Simulation summary

| formula | case | functional | remark | result |
|---|---|---|---|---|
| single Pd adatom on the bare wurtzite ZnO(10-10) surface | - | transition-state theory on r²SCAN+rVV10 | this method missed its lab check on barriers | hopping rate per path in the second easiest direction at 25 °C 640 s⁻¹; hopping rate per path in the second easiest direction at 100 °C 49000 s⁻¹; hopping rate per path in the second easiest direction at 250 °C 7e+06 s⁻¹; hopping rate per path in the second easiest direction at 400 °C 1.1e+08 s⁻¹ |
| Te-doped InAlP<sub>2</sub> (P4̅m2), 3.12% Te_P, 6.8×10²⁰ cm⁻³ | ordered alloy, neutral dopants in a periodic supercell, undoped r2SCAN lattice parameters, without SOC | HSE06 on r²SCAN geometries | not checked against measurements | height of the Fermi level above the conduction band bottom for rigid-band doping of the pure crystal to the same free-electron density 0.297 eV; g(E<sub>F</sub>) of the undoped host in the rigid-band model at equal electron concentration 4.6e+21 per eV per cm³ |
| isolated slab with 6 metal-atom layers built from bulk P21/c ZrO<sub>2</sub> in the (-111) orientation | bare, 1 Al_Zr + 1 F_O per 44 Å² cell, dopants in the second cation layer | PBEsol on r²SCAN+rVV10 geometries | not checked against measurements | solution energy per Al, taking up corundum and HF and giving off monoclinic ZrO<sub>2</sub> and H<sub>2</sub>O 0.282 eV per Al; E<sub>vac</sub> offset change vs. undoped film (dopant-side face − far face) 0.04 eV |
| one F atom replacing one O atom in amorphous In-Ga oxide (In:Ga atomic ratio 2:1) | at the oxygen site bound to gallium at 1.92 and 1.93 Å and to indium at 2.12 and 2.17 Å prior to defect formation | DD-PBE0 | a learned potential made the glass; not checked against measurements; one site in one model | Fermi level, counted upwards from the conduction band minimum, at which the ion takes two electrons and parts into a neutral O vacancy and a distant ion (charge +1) 0.43 eV |